Computed values

r2SCAN run on NbRuRhGe [I-4m2] finished: elastic stiffness C11 = 292 GPa, elastic stiffness C12 = 246 GPa, elastic stiffness C13 = 185 GPa, elastic stiffness C33 = 369 GPa, elastic stiffness C44 = 54.3 GPa, elastic stiffness C66 = 161 GPa
r2SCAN+rVV10 run on C12H10Br2FeN2O6 [P21/c] finished: elastic stiffness C44 = 10.7 GPa, elastic stiffness C55 = 8.3 GPa, elastic stiffness C66 = 17.4 GPa, elastic stiffness C15 = 7.4 GPa, elastic stiffness C25 = 5.9 GPa, elastic stiffness C35 = 2.4 GPa
r2SCAN run on Ag6InSb [Pmm2] finished: elastic stiffness C44 = 20.6 GPa, elastic stiffness C55 = 29.9 GPa, elastic stiffness C66 = 31.0 GPa
r2SCAN+rVV10 run on C12H11N5O [P21] finished: elastic stiffness C11 = 33.6 GPa, elastic stiffness C12 = 6.2 GPa, elastic stiffness C13 = 14.0 GPa, elastic stiffness C22 = 42.6 GPa, elastic stiffness C23 = 5.7 GPa, elastic stiffness C33 = 17.7 GPa
r2SCAN run on CoNb4S8 [P63/mmc] finished: elastic stiffness C11 = 208 GPa, elastic stiffness C12 = 57.2 GPa, elastic stiffness C13 = 22.5 GPa, elastic stiffness C33 = 111 GPa, elastic stiffness C44 = 42.6 GPa
r2SCAN run on Zr4AlC2P [P-6m2] finished: elastic stiffness C11 = 280 GPa, elastic stiffness C12 = 77.4 GPa, elastic stiffness C13 = 87.5 GPa, elastic stiffness C33 = 263 GPa, elastic stiffness C44 = 112 GPa
r2SCAN+rVV10 run on C6H10N3O6PZn [P-1] finished: elastic stiffness C44 = 8.0 GPa, elastic stiffness C55 = 11.1 GPa, elastic stiffness C66 = 12.8 GPa, elastic stiffness C14 = 4.3 GPa, elastic stiffness C15 = 3.7 GPa, elastic stiffness C16 = -7.0 GPa
r2SCAN run on Sr2Mg15Zn2 [R-3m] finished: elastic stiffness C11 = 62.4 GPa, elastic stiffness C12 = 26.3 GPa, elastic stiffness C13 = 14.7 GPa, elastic stiffness C33 = 79.2 GPa, elastic stiffness C44 = 21.2 GPa, elastic stiffness C14 = -1.0 GPa
r2SCAN run on YSc2Pd4Ga [R-3m] finished: elastic stiffness C11 = 166 GPa, elastic stiffness C12 = 77.6 GPa, elastic stiffness C13 = 76.0 GPa, elastic stiffness C33 = 107 GPa, elastic stiffness C44 = 21.0 GPa, elastic stiffness C14 = -2.7 GPa
r2SCAN run on Sr4InGe3 [Pmm2] finished: elastic stiffness C11 = 79.2 GPa, elastic stiffness C12 = 23.5 GPa, elastic stiffness C13 = 17.7 GPa, elastic stiffness C22 = 77.8 GPa, elastic stiffness C23 = 19.0 GPa, elastic stiffness C33 = 73.9 GPa
r2SCAN run on NbMo8 [I4/mmm] finished: elastic stiffness C11 = 474 GPa, elastic stiffness C12 = 154 GPa, elastic stiffness C13 = 153 GPa, elastic stiffness C33 = 476 GPa, elastic stiffness C44 = 98.1 GPa, elastic stiffness C66 = 102 GPa
r2SCAN run on Ag2MgSiSe3S [Cm] finished: elastic stiffness C11 = 81.7 GPa, elastic stiffness C12 = 37.3 GPa, elastic stiffness C13 = 47.5 GPa, elastic stiffness C22 = 80.5 GPa, elastic stiffness C23 = 48.2 GPa, elastic stiffness C33 = 72.3 GPa